Calculated properties

Within DFT (PBEsol), MgZn5S6 (C222) (-1% axial strain in the [001] direction) is found to have a cell volume per atom of 20 Å³/atom.
Within HSE06 hybrid DFT, Sb4GaAs5 (I-4) is found to have a calculated band gap of 0.3 eV.
Within DFT (PBEsol), Rb2K2AgAuP2 (Pm) is found to have an E_f of -0.4 eV/atom.
Ca3Al3Sn2SbO14 (P321) was studied in HSE06 hybrid DFT, where its calculated Eg (direct) equals 4.478 eV.